optB88-vdW//rev-vdW-DF2 run on tmeda adsorbed on Co(0001), tmeda: tetramethylethylenediamine (remark: the same calculation in rev-vdW-DF2 missed its lab check) finished: adsorption energy (negative if bound) = -1.58 eV, formation energy (against CH4(g), NH3(g) and H2(g)) = 4.13 eV
r2SCAN+rVV10 run on hydroxylated α-cristobalite SiO2(101) (single silanols, 4.9 OH/nm²), O atom (in C2H7O3Si; bonded to H and Si; accepting an H bond from O, donating an H bond to O) of the adsorbed product of the step O-Si(nPr)(OMe)2* + H2O → O-Si(OH)(OMe)2* + C3H8 (earlier: Si(nPr)(OMe)3 binds at O-H and loses OMe as MeOH), adsorbate coverage of 0.61 per nm² (remark: the product may have lower forms) finished: bond length O-H = 0.97 Å, bond length O-Si = 1.64 Å, hydrogen-bond length from H to its acceptor (accepted from O) = 1.78 Å, hydrogen-bond length from H to its acceptor (donated to O) = 2.03 Å, height above the adsorbate-free surface's top heavy atom = 1.2 Å
PBEsol run on antipolar Pbca phase of HfO2 with Al and Ta substituted on 6.25% and 6.25% of the cation sites, respectively, fully relaxed, single Hf28Al2Ta2O64 SQS (remark: not checked against measurements) finished: calculated band gap (counting any defect levels) = 3.70 eV
harmonic transition-state theory on r2SCAN+rVV10//rev-vdW-DF2 run on the reaction Ti(N(CH3)2)(NH)* → Ti(N(CH3)2)N* + H* on N/Ti-terminated TiN(100) (remark: the same calculation in rev-vdW-DF2 missed its lab check on barriers; the barrier may be too low, as DFT didn't follow the whole path) finished: log10 of the forward rate constant in s⁻¹ (200 °C) = 3.0, log10 of the forward rate constant in s⁻¹ (300 °C) = 4.7, log10 of the forward rate constant in s⁻¹ (400 °C) = 5.9, log10 of the backward rate constant in s⁻¹ (300 °C, per site at unit coverages) = 11.1
B2GP-PLYP-D3(BJ)//ωB97X-D3(BJ) run on gaseous IrCp(CO)(N2), name: carbonyl(cyclopentadienyl)(dinitrogen)iridium (remark: not checked against measurements) finished: vertical ionization energy = 7.30 eV, adiabatic ionization energy = 7.18 eV, adiabatic electron affinity (the anion is in loosely held pieces) = 0.23 eV, anion vertical detachment energy (the anion is in loosely held pieces) = 2.03 eV
r²SCAN run on c-In2O3, substitutional Al on the In site adjacent to substitutional C on the O site, lowest formation energy configuration for each q (remark: not checked against measurements) finished: transition level above valence band (+4/+2) = 1.43 eV, pressure coefficient of the transition level's height above the valence band (+4/+2) = -1 meV/GPa, pressure coefficient of the transition level's depth below the conduction band (+4/+2) = 35 meV/GPa
optB88-vdW//rev-vdW-DF2 run on the reaction BOC(CF3)(CHC(CF3)(O))* → hfac* + B* on Cu(111), hfac: hexafluoroacetylacetonate (remark: not checked against measurements) finished: reaction energy (each species adsorbed separately) = 1.70 eV
r2SCAN+rVV10 run on silicon (100) surface in the 2×1 reconstruction with one hydrogen atom bonded to each dimer atom, surface Si atom (bonded to H and 2 Si, and to C of the adsorbate; 0.1 Å above the adsorbate-free surface's top heavy atom) beside reacted hexafluorobutadiene (split into C4F5 (on Si) and F (on Si)), adsorbate coverage of 0.85 per nm² (remark: other products may be lower) finished: bond length Si-H = 1.49 Å, bond length Si-Si = 2.36 Å, bond length Si-C (to the adsorbate) = 1.88 Å